| formula | method | remark | E_segr vs the same defect in bulk IrAl (<0 = bound) [eV] |
|---|---|---|---|
| diffusion of the Al vacancy along the Σ5 (310)[001] symmetric tilt grain boundary in CsCl-type IrAl | r²SCAN | not checked against measurements | 0.46 |